MoZn2Al (P4/mmm), +4.5% shear strain between [100] and [001] by PET-OMAD-S (machine-learned potential) (remark: without LO-TO splitting) => top zone-centre optical mode 342 cm-1
zinc cadmium mercury telluride (Zn3Cd2HgTe6) (P3m1) by PBEsol => Debye temperature from elastic wave velocities 180.0 K
VInSbF6 (P3) by N12-SX => net magnetic moment μ 0.3 μB/atom
IrAg3 (Cmmm) by vdW-DF3-opt2 => N(E) within ~0.2 eV of E_F 0.715 states/eV per atom, average Fermi velocity 3.982 10⁵ m/s
calcium cadmium silicide (Ca2CdSi) (Fm-3m) by PET-OMAD-S (machine-learned potential) => G_VRH 25.89 GPa, Young's modulus (Voigt–Reuss–Hill average) 64.43 GPa, elastic modulus C11 63.56 GPa, elastic modulus C12 31.18 GPa, elastic modulus C44 35.47 GPa, ν (Hill average) 0.244
half-Heusler TaPtGa, uniaxially strained by +2% along [110] by HSE06 => theoretical lowest direct bandgap 1.530 eV
Sn9Si (R3m), +3% biaxial strain in the (0001) plane, other dimensions held by PET-MAD-S 1.6 (machine-learned potential) => energy relative to the unstrained structure 17.88 meV per atom, average in-plane stress (σ_xx + σ_yy)/2 (tensile > 0) 2.644 GPa
barium platinum zinc silicide (BaPtZn2Si) (I4mm) by PBEsol => mean atomic volume 20 A^3/atom